According to RPBE//r²SCAN+rVV10, the etch step Cl2(g) → Cl (on a further Ge) + Cl (on a further Ge), with the surface's Ge-Ge and Ge-Ge parted, and Ge-F formed (the first reaction of Cl2 near the Ge-Ge back bond of (*Ge)GeF3; once the site has reacted with 2 F2) on F-terminated Ge(111) with one F per top-layer Ge atom (1.25 nm² slab cell) (remark: r2SCAN+rVV10 missed its lab check on barriers; a ligand bridges two atoms, which the equation doesn't show; an adsorbed atom starts beneath the surface; another bond may react more easily) has an activation barrier in the reverse direction of 1.83 eV.